Q: What does CCSD(T)//ωB97X-D3(BJ) give for the gas-phase dissociative ionization e⁻ + HfCpBr2 → HfCpBr + Br⁺ + 2 e⁻ (remark: not checked against measurements; a ground state's spin is unsure)?
A: The minimum energy thermochemically required for the reaction at 0 K is 16.23 eV.

Q: What does r2SCAN-D4//ωB97X-D3(BJ) give for the gas-phase ion-pair formation e⁻ + NbHEt4 → NbEt4⁺ (rearranged) + H⁻ + e⁻ (remark: not checked against measurements)?
A: The minimum energy thermochemically required for the reaction at 0 K is 7.24 eV.

Q: What does ωB97M-V//ωB97X-D3(BJ) give for the gas-phase dissociative electron attachment e⁻ + Zr(SiH3)(NMe2)3 → Zr(SiH3)(NMe2)2⁻ + NMe2 (remark: not checked against measurements)?
A: The minimum energy thermochemically required for the reaction at 0 K is 3.47 eV.

Q: What does B2GP-PLYP-D3(BJ)//ωB97X-D3(BJ) give for the gas-phase ion-pair formation e⁻ + SnCl3(NMe2) → SnCl3⁻ + NMe2⁺ (rearranged) + e⁻ (remark: not checked against measurements)?
A: The minimum energy thermochemically required for the reaction at 0 K is 4.14 eV.

Task: estimate the CCSD(T)//ωB97X-D3(BJ) result for the gas-phase dissociative ionization e⁻ + Ni(NMe2)2 → Ni(NMe2) + NMe2⁺ (rearranged) + 2 e⁻ (remark: not checked against measurements; a ground state's spin is unsure; spin-contaminated).
Answer: minimum energy thermochemically required for the reaction at 0 K 8.78 eV

Q: What does CCSD(T)//ωB97X-D3(BJ) give for the gas-phase dissociative ionization e⁻ + ZrCl4(NCMe) → ZrCl4 + MeCN⁺ + 2 e⁻ (NCMe: acetonitrile) (remark: not checked against measurements)?
A: The minimum energy thermochemically required for the reaction at 0 K is 12.87 eV.

Q: What does ωB97M-V//ωB97X-D3(BJ) give for the gas-phase dissociative ionization e⁻ + BMe3(OMe2) → BMe3⁺ + Me2O + 2 e⁻ (remark: not checked against measurements)?
A: The minimum energy thermochemically required for the reaction at 0 K is 9.97 eV.

Task: estimate the PBE0-D3(BJ)//ωB97X-D3(BJ) result for the gas-phase dissociative ionization e⁻ + W(vtms)(CO)4 → W(CO)4⁺ + SiMe3(vinyl) + 2 e⁻ (vtms: vinyltrimethylsilane) (remark: not checked against measurements).
Answer: minimum energy thermochemically required for the reaction at 0 K 10.33 eV

Task: estimate the PBE0-D3(BJ)//ωB97X-D3(BJ) result for gas-phase electron-attachment dissociation of MoF5[N(SiMe3)2] into MoF5 + [N(SiMe3)2]⁻ (hmds: bis(trimethylsilyl)amido) (remark: not checked against measurements).
Answer: minimum energy thermochemically required for the reaction at 0 K -0.07 eV

Task: estimate the PBE0-D3(BJ)//ωB97X-D3(BJ) result for the gas-phase ion-pair formation e⁻ + GaCl2(hfac) → GaCl(hfac)⁺ + Cl⁻ + e⁻ (hfac: hexafluoroacetylacetonato) (remark: not checked against measurements).
Answer: minimum energy thermochemically required for the reaction at 0 K 8.10 eV

Q: What does CCSD(T)//ωB97X-D3(BJ) give for the electron-induced heterolytic dissociation Ni(CO)2(N2) → Ni(CO)(N2)⁻ + CO⁺ in the gas phase (remark: not checked against measurements; some of this molecule's thresholds have a large triples correction; spin-contaminated)?
A: The minimum energy thermochemically required for the reaction at 0 K is 15.22 eV.

Task: estimate the r2SCAN-D4//ωB97X-D3(BJ) result for the gas-phase dissociative ionization e⁻ + PtMe2(PMe3) → PtMe2⁺ + PMe3 + 2 e⁻ (remark: not checked against measurements).
Answer: minimum energy thermochemically required for the reaction at 0 K 10.16 eV

Task: estimate the CCSD(T)//ωB97X-D3(BJ) result for the gas-phase ion-pair formation e⁻ + MgCp(NHMe) → Mg(NHMe)⁺ + Cp⁻ + e⁻ (remark: not checked against measurements).
Answer: minimum energy thermochemically required for the reaction at 0 K 8.83 eV

Task: estimate the r2SCAN-D4//ωB97X-D3(BJ) result for the gas-phase ion-pair formation e⁻ + NMe2Pr → nPr⁻ + NMe2⁺ (rearranged) + e⁻ (parent molecule: N,N-dimethylpropylamine) (remark: not checked against measurements).
Answer: minimum energy thermochemically required for the reaction at 0 K 9.07 eV

Task: estimate the CCSD(T)//ωB97X-D3(BJ) result for dissociative electron ionisation of an isolated BCl2(NC4H8) molecule into BCl2⁺, neutral NC4H8 and 2 outgoing electrons (ligand: pyrrolidino) (remark: not checked against measurements).
Answer: minimum energy thermochemically required for the reaction at 0 K 12.78 eV

Q: What does B2GP-PLYP-D3(BJ)//ωB97X-D3(BJ) give for the gas-phase dissociative electron attachment e⁻ + WOCl4(NCMe) → WOCl3(NCMe)⁻ (rearranged) + Cl (NCMe: acetonitrile) (remark: not checked against measurements)?
A: The minimum energy thermochemically required for the reaction at 0 K is 0.04 eV.

Task: estimate the PBE0-D3(BJ)//ωB97X-D3(BJ) result for the gas-phase dissociative electron attachment e⁻ + Mg(OH)(dmap) → Mg(OH) + dmap⁻ (dmap: 1-dimethylamino-2-propoxo) (remark: not checked against measurements).
Answer: minimum energy thermochemically required for the reaction at 0 K 2.93 eV

Task: estimate the PBE0-D3(BJ)//ωB97X-D3(BJ) result for the gas-phase dissociative ionization e⁻ + CuF(hfac) → CuF⁺ + hfac + 2 e⁻ (hfac: hexafluoroacetylacetonato) (remark: not checked against measurements).
Answer: minimum energy thermochemically required for the reaction at 0 K 13.66 eV

Task: estimate the ωB97M-V//ωB97X-D3(BJ) result for the gas-phase dissociative electron attachment e⁻ + SbCl2(OSiMe3) → SbCl2⁻ + OSiMe3 (remark: not checked against measurements; a ground state's spin is unsure).
Answer: minimum energy thermochemically required for the reaction at 0 K 1.95 eV

Task: estimate the ωB97M-V//ωB97X-D3(BJ) result for the gas-phase ion-pair formation e⁻ + Pt(CO)3(SMe2) → Pt(CO)3⁻ + Me2S⁺ + e⁻ (remark: not checked against measurements).
Answer: minimum energy thermochemically required for the reaction at 0 K 7.90 eV

Q: What does ωB97M-V//ωB97X-D3(BJ) give for the gas-phase dissociative electron attachment e⁻ + Co(tBu-dad)2 → Co(tBu-dad) + tBu-dad⁻ (tBu-dad: 1,4-di-tert-butyl-1,4-diazabutadiene) (remark: not checked against measurements; spin-contaminated; a ground state's spin is unsure)?
A: The minimum energy thermochemically required for the reaction at 0 K is 3.24 eV.

Task: estimate the ωB97M-V//ωB97X-D3(BJ) result for the gas-phase dissociative ionization e⁻ + VHEt3 → VEt3 + H⁺ + 2 e⁻ (remark: not checked against measurements).
Answer: minimum energy thermochemically required for the reaction at 0 K 15.56 eV

Task: estimate the CCSD(T)//ωB97X-D3(BJ) result for the reaction Fe(CO)2(NO)(g) + e⁻ → Fe(CO)(NO)(g) + CO⁺(g) + 2e⁻ (remark: not checked against measurements; some of this molecule's thresholds have a large triples correction).
Answer: minimum energy thermochemically required for the reaction at 0 K 15.37 eV

Task: estimate the B2GP-PLYP-D3(BJ)//ωB97X-D3(BJ) result for the gas-phase dissociative electron attachment e⁻ + TiCl3(dmae) → TiCl3 + dmae⁻ (dmae: 2-dimethylaminoethoxo) (remark: not checked against measurements).
Answer: minimum energy thermochemically required for the reaction at 0 K 2.97 eV

Task: estimate the ωB97M-V//ωB97X-D3(BJ) result for the gas-phase dissociative ionization e⁻ + CoH(iPr-amd) → Co(iPr-amd)⁺ + H + 2 e⁻ (iPr-amd: N,N'-diisopropylacetamidinato) (remark: not checked against measurements).
Answer: minimum energy thermochemically required for the reaction at 0 K 8.95 eV

Q: What does ωB97M-V//ωB97X-D3(BJ) give for the gas-phase dissociative electron attachment e⁻ + PtCpMe3 → PtCpMe2 + CH3⁻ (remark: not checked against measurements)?
A: The minimum energy thermochemically required for the reaction at 0 K is 2.16 eV.

Task: estimate the PBE0-D3(BJ)//ωB97X-D3(BJ) result for the gas-phase dissociative ionization e⁻ + PCl2(NiPr2) → PCl2 + NiPr2⁺ (rearranged) + 2 e⁻ (remark: not checked against measurements).
Answer: minimum energy thermochemically required for the reaction at 0 K 7.59 eV

Task: estimate the r2SCAN-D4//ωB97X-D3(BJ) result for the gas-phase dissociative electron attachment e⁻ + PH2(hmds) → PH(hmds)⁻ + H (hmds: bis(trimethylsilyl)amido) (remark: not checked against measurements).
Answer: minimum energy thermochemically required for the reaction at 0 K 1.98 eV

Task: estimate the PBE0-D3(BJ)//ωB97X-D3(BJ) result for the gas-phase ion-pair formation e⁻ + Nb(SiMe3)F4 → Nb(SiMe3)F3⁺ (rearranged) + F⁻ + e⁻ (remark: not checked against measurements; a ground state's spin is unsure).
Answer: minimum energy thermochemically required for the reaction at 0 K 9.11 eV

Q: What does PBE0-D3(BJ)//ωB97X-D3(BJ) give for the gas-phase dissociative electron attachment e⁻ + CuF(hfac) → CuF⁻ + hfac (hfac: hexafluoroacetylacetonato) (remark: not checked against measurements)?
A: The minimum energy thermochemically required for the reaction at 0 K is 2.06 eV.

Task: estimate the B2GP-PLYP-D3(BJ)//ωB97X-D3(BJ) result for the gas-phase dissociative ionization e⁻ + Zn(SMe)2 → Zn(SMe) + SMe⁺ (rearranged) + 2 e⁻ (remark: not checked against measurements).
Answer: minimum energy thermochemically required for the reaction at 0 K 11.15 eV

Task: estimate the CCSD(T)//ωB97X-D3(BJ) result for the gas-phase ion-pair formation e⁻ + Si(NCO)4 → Si(NCO)3⁺ + NCO⁻ + e⁻ (remark: not checked against measurements).
Answer: minimum energy thermochemically required for the reaction at 0 K 9.04 eV